According to rev-vdW-DF2, solid Zr2(C8H20N2Si)4 (C8H20N2Si has SMILES CC(C)[N-][Si](C)(C)[N-]C(C)C) (molecular solid, space group: P21/c, formula units per primitive cell: 4) has a mean Zr-N bond length of 2.208 Å, a mean bridged Zr-Zr distance of 3.524 Å, a shortest intermolecular H-H contact of 2.03 Å, a shortest intermolecular C-H contact of 2.73 Å and a shortest intermolecular C-C contact of 3.49 Å.